Within HSE06 + spin-orbit coupling, the interface of InAs₀.₂₅P₀.₇₅ with In₀.₈₁₂₅Al₀.₁₈₇₅P, coherently strained to (001)-oriented InP is found to have an electron barrier from the first layer into the second of 0.366 eV, a hole barrier from the first layer into the second of 0.216 eV, a calculated first layer's gap of 1.09 eV and a calculated second layer's gap of 1.68 eV.

Within r2SCAN+rVV10, orthorhombic Ni₃B (011) grown on cubic HfMo₂ (110) is found to have a work of separation of 5.93 J/m², a shortest distance across of 2.14 Å and a contact potential of 0.665 eV.

Within r2SCAN+rVV10 with HSE06 band edges, orthorhombic CaZrO₃ (001) grown on cubic TiCoSb (110) is found to have a valence offset (film less substrate) of -3.57 eV and a conduction offset (film less substrate) of 0.660 eV.

Within r2SCAN+rVV10 with HSE06 band edges, a cubic Mo (110) contact on rhombohedral InSe (0001) (remark: this method failed a lab check: a barrier's change between two metals on one substrate) is found to have an electron barrier of 0.745 eV and a hole barrier of 0.379 eV.

cubic AlSb (110) grown on orthorhombic YF₃ (010) was studied in r2SCAN+rVV10, where its work of separation equals 0.609 J/m², its shortest distance across equals 1.76 Å and its interface dipole equals 1.33 eV.

Within r2SCAN+rVV10, cubic CsHgF₃ (100) grown on cubic Mg₂Sn (110), fit 2 is found to have a work of separation of 2.85 J/m², a shortest distance across of 1.86 Å and an interface dipole of 1.03 eV.

Sc(0001) on LaOBr(001) (matlockite structure) was studied in r2SCAN+rVV10 (remark: this method failed a lab check: a work of adhesion's change between two substrates), where its work of separation equals 0.800 J/m², its work of adhesion (at most twice the metal's surface energy) equals 0.799 J/m² and its contact angle equals 118 degrees.

Within DFT (r2SCAN), the (310) Hf₃SiO₈ surface (space group P4̄3m) is found to have a surface energy of 1.65 J/m2.